Simulation summary

When orthorhombic Ti4NbCo3 (No. 47) is calculated with DFT-r2SCAN, the magnetization is 0.16 T and the spin polarization P at the Fermi energy is 34 %.
We ran r2SCAN+U on triclinic Sr10Mg2Fe3Mo5O30 (No. 2) and found that its Fe 3d PDOS per atom integrated over occupied states is 5.7, its iron 3d band centre (filled states only, valence band top at zero) is -6.91 eV, its Mo 4d PDOS per atom integrated over occupied states is 3.4, its molybdenum 4d band centre (filled states only, valence band top at zero) is -5.69 eV, its O 2p PDOS per atom integrated over occupied states is 5.1 and its oxygen 2p band centre (filled states only, valence band top at zero) is -3.92 eV.
We ran DFT-r2SCAN on hexagonal Ta3AlB8 (No. 191) and found that its heat of formation is -0.52 eV/atom.
When Pd8BiP2 (C2/m) is calculated with DFT-r2SCAN, the Fermi-level density of states is 0.38 per eV per atom.